Calculated properties

4H-silicon carbide, Sr_C defect, on the 2a site with 4 Si neighbours at a mean 1.89 Å / r2SCAN with HSE06 band edges (remark: a lower state may be missing; the host's gap may be too narrow) / (2+/+) double donor level above the valence band 2.01 eV / (2+/+) double donor level below the conduction band 1.12 eV / (+/−) transition level above the valence band 2.75 eV / (+/−) transition level below the conduction band 0.39 eV